{"formula": "HfSi(210) surface reaction HfBr3* → HfBr2* + Br* (Si-terminated slab, cell edges b < c < a)", "xc": "harmonic transition-state theory on RPBE//rev-vdW-DF2", "remark": "the saddle has no imaginary mode on a rigid slab", "log10 k_fwd (s⁻¹) at 200 °C": 5.5, "log10 k_fwd (s⁻¹) at 300 °C": 6.7, "log10 k_fwd (s⁻¹) at 400 °C": 7.6, "log₁₀(k_−1/s⁻¹), reverse step, per site with θ = 1 for each reacting adsorbate, T = 300 °C": 9.9}
{"formula": "CH3CH2CH3* dissociation to CH3CH2CH2* + H* at the (100) surface of iridium", "xc": "harmonic transition-state theory on r2SCAN+rVV10//rev-vdW-DF2", "remark": "the same calculation in rev-vdW-DF2 missed its lab check on barriers", "log10 k_fwd (s⁻¹) at 200 °C": 10.0, "log10 k_fwd (s⁻¹) at 300 °C": 10.4, "log10 k_fwd (s⁻¹) at 400 °C": 10.7, "log₁₀(k_−1/s⁻¹), reverse step, per site with θ = 1 for each reacting adsorbate, T = 300 °C": 5.8, "log10 of the reactive sticking probability at 300 °C": -0.2}
{"formula": "reaction Co(acac)* → Co(CH3C(O)CC(CH3)O)* + H* on Co/Si-terminated CoSi2(110)", "case": "acac: acetylacetonate", "xc": "harmonic transition-state theory on RPBE//rev-vdW-DF2", "remark": "the surface itself rearranges; DFT didn't follow the whole path", "log10 k_fwd (s⁻¹) at 200 °C": 8.0, "log10 k_fwd (s⁻¹) at 300 °C": 8.9, "log10 k_fwd (s⁻¹) at 400 °C": 9.6, "log₁₀(k_−1/s⁻¹), reverse step, per site with θ = 1 for each reacting adsorbate, T = 300 °C": 6.2}
{"formula": "*CH2CC → *CH2 + *C2 on the Al-terminated (100) facet of NiAl", "xc": "harmonic transition-state theory on optB88-vdW//rev-vdW-DF2", "remark": "the same calculation in rev-vdW-DF2 missed its lab check on barriers", "log10 k_fwd (s⁻¹) at 200 °C": -3.4, "log10 k_fwd (s⁻¹) at 300 °C": -0.4, "log10 k_fwd (s⁻¹) at 400 °C": 1.7, "log₁₀(k_−1/s⁻¹), reverse step, per site with θ = 1 for each reacting adsorbate, T = 300 °C": -1.2}
{"formula": "reaction Zr(CH3NCH2)(N(CH3)2)3* → Zr(N(CH3)2)3* + CH3NCH2* on Al-terminated D023-ZrAl3(110)", "xc": "harmonic transition-state theory on optB88-vdW//rev-vdW-DF2", "remark": "the same calculation in rev-vdW-DF2 missed its lab check on barriers", "log10 k_fwd (s⁻¹) at 200 °C": 2.8, "log10 k_fwd (s⁻¹) at 300 °C": 4.5, "log10 k_fwd (s⁻¹) at 400 °C": 5.7, "log₁₀(k_−1/s⁻¹), reverse step, per site with θ = 1 for each reacting adsorbate, T = 300 °C": 5.4}
{"formula": "MoOCl4* dissociation into MoOCl3* and Cl* on Si-terminated Mo3Si(110) with 17.7 preadsorbed Mo atoms per nm²", "case": "lateral cell area: 1.35 nm²", "xc": "harmonic transition-state theory on rev-vdW-DF2", "remark": "this method missed its lab check on clean surfaces' barriers; an adsorbed state may be short-lived; it may split as it lands; may be too fast, as any rise to the separated fragments isn't counted", "log10 k_fwd (s⁻¹) at 200 °C": 9.9, "log10 k_fwd (s⁻¹) at 300 °C": 10.3, "log10 k_fwd (s⁻¹) at 400 °C": 10.7}
{"formula": "decomposition of HfNBr3* into HfBr3* and N* over Hf/N-terminated HfN(100)", "xc": "harmonic transition-state theory on rev-vdW-DF2", "remark": "this method missed its lab check on barriers; no saddle, and the path may rise further", "log10 k_fwd (s⁻¹) at 200 °C": -18.4, "log10 k_fwd (s⁻¹) at 300 °C": -13.0, "log10 k_fwd (s⁻¹) at 400 °C": -9.2, "log₁₀(k_−1/s⁻¹), reverse step, per site with θ = 1 for each reacting adsorbate, T = 300 °C": 11.8}
{"formula": "the reaction Ru(tmm)(CO)3* → Ru(CO)3* + tmm* on Al-terminated RuAl(100) precovered with 3.1 CH3CH(CH2)CH3 per nm²", "case": "1.61 nm² cell, tmm: trimethylenemethane", "xc": "harmonic transition-state theory on optB88-vdW//rev-vdW-DF2", "remark": "the same calculation in rev-vdW-DF2 missed its lab check on clean surfaces' barriers; only an estimate, as no saddle converged; may be too fast, as any rise to the separated fragments isn't counted", "log10 k_fwd (s⁻¹) at 200 °C": -17.5, "log10 k_fwd (s⁻¹) at 300 °C": -12.2, "log10 k_fwd (s⁻¹) at 400 °C": -8.5, "log10 of the probability of reaction per impinging gas molecule at 300 °C, provided the layer does not block it": -18.7}
{"formula": "MoCl5* → MoCl4* + Cl* on Mo(321) precovered with 7.2 CO/nm²", "case": "lateral cell area: 1.11 nm²", "xc": "harmonic transition-state theory on r2SCAN+rVV10//rev-vdW-DF2", "remark": "the same calculation in rev-vdW-DF2 missed its lab check on clean surfaces' barriers; the layer rearranges into a higher form than its reference, and a lower one may exist; it may split as it lands; may be too fast, as any rise to the separated fragments isn't counted", "log10 k_fwd (s⁻¹) at 200 °C": 12.1, "log10 k_fwd (s⁻¹) at 300 °C": 12.2, "log10 k_fwd (s⁻¹) at 400 °C": 12.3}
{"formula": "reaction Ni(tmeda)Cl2* → Ni(tmeda)Cl* + Cl* on Ni/Si-terminated NiSi(111) precovered with 3.9 I per nm²", "case": "1.54 nm² cell, tmeda: tetramethylethylenediamine", "xc": "harmonic transition-state theory on optB88-vdW//rev-vdW-DF2", "remark": "the same calculation in rev-vdW-DF2 missed its lab check on clean surfaces' barriers; may be too fast, as any rise to the separated fragments isn't counted", "log10 k_fwd (s⁻¹) at 200 °C": 8.7, "log10 k_fwd (s⁻¹) at 300 °C": 9.4, "log10 k_fwd (s⁻¹) at 400 °C": 9.8}
{"formula": "the reaction SiH2I2* → SiH2I* + I* on Si-terminated TaSi2(10-12) precovered with 3.9 N(CH3)2 per nm²", "case": "1.53 nm² cell", "xc": "harmonic transition-state theory on RPBE//rev-vdW-DF2", "remark": "an adsorbed state may be short-lived; it may split as it lands; the layer rearranges into a higher form than its reference, and a lower one may exist; only an estimate, as no saddle converged; the reactant is unbound in this method, so this means little", "log10 k_fwd (s⁻¹) at 200 °C": -12.5, "log10 k_fwd (s⁻¹) at 300 °C": -8.2, "log10 k_fwd (s⁻¹) at 400 °C": -5.2}
{"formula": "Rh(hfac)(CO)2* → Rh(hfac)(CO)* + CO* on Rh(211) + 10.1 H/nm²", "case": "1.78 nm² cell, hfac: hexafluoroacetylacetonate", "xc": "harmonic transition-state theory on RPBE//rev-vdW-DF2", "remark": "may be too fast, as any rise to the separated fragments isn't counted; the reactant is unbound in this method, so this means little", "log10 k_fwd (s⁻¹) at 200 °C": 12.4, "log10 k_fwd (s⁻¹) at 300 °C": 12.5, "log10 k_fwd (s⁻¹) at 400 °C": 12.6}
{"formula": "the reaction cyclo[CH(O)CHCHCHCH]* → (Cp)* + O* on Pt(111)", "xc": "harmonic transition-state theory on r2SCAN+rVV10//rev-vdW-DF2", "remark": "the same calculation in rev-vdW-DF2 missed its lab check on barriers", "log10 k_fwd (s⁻¹) at 200 °C": 2.3, "log10 k_fwd (s⁻¹) at 300 °C": 4.3, "log10 k_fwd (s⁻¹) at 400 °C": 5.7, "log₁₀(k_−1/s⁻¹), reverse step, per site with θ = 1 for each reacting adsorbate, T = 300 °C": 1.0}
{"formula": "transfer of the cyclo-C(CHCH3)CHCHCHCH ligand from the Ru adatom of Ru(cyclo-C(CHCH3)CHCHCHCH)* to the Ru(10-11) surface", "xc": "harmonic transition-state theory on optB88-vdW//rev-vdW-DF2", "remark": "the same calculation in rev-vdW-DF2 missed its lab check on barriers; an adsorbate's ring lies on the surface, and has nearly left its metal", "log10 k_fwd (s⁻¹) at 200 °C": 9.4, "log10 k_fwd (s⁻¹) at 300 °C": 10.0, "log10 k_fwd (s⁻¹) at 400 °C": 10.4}
{"formula": "MoNI3* + H* → MoNI2* + HI* on the Mo/N-terminated β-Mo2N(001) surface", "xc": "harmonic transition-state theory on optB88-vdW//rev-vdW-DF2", "remark": "the same calculation in rev-vdW-DF2 missed its lab check on barriers; the program warned about an electronic state; the barrier may be far too high, as the path may not begin at the reactant's lowest pose; the path's real top is probably higher; probably too high; only an estimate, as no saddle converged", "log10 of the site-normalized forward rate constant in s⁻¹ at unit coverages, 200 °C": -10.2, "log10 of the site-normalized forward rate constant in s⁻¹ at unit coverages, 300 °C": -6.0, "log10 of the site-normalized forward rate constant in s⁻¹ at unit coverages, 400 °C": -3.0, "log₁₀(k_−1/s⁻¹), reverse step, per site with θ = 1 for each reacting adsorbate, T = 300 °C": 10.1}
{"formula": "SiH3N(CH3)2* → N(CH3)2* + SiH3* on tetragonal MoSi2(112) (Si-terminated) with 16.9 Si/nm² preadsorbed", "case": "lateral cell area: 1.24 nm²", "xc": "harmonic transition-state theory on RPBE//rev-vdW-DF2", "remark": "the surface itself rearranges; the layer has a lower arrangement that the search missed; the layer rearranges into a lower form than its reference; may be too fast, as any rise to the separated fragments isn't counted", "log10 k_fwd (s⁻¹) at 200 °C": 6.7, "log10 k_fwd (s⁻¹) at 300 °C": 7.6, "log10 k_fwd (s⁻¹) at 400 °C": 8.3}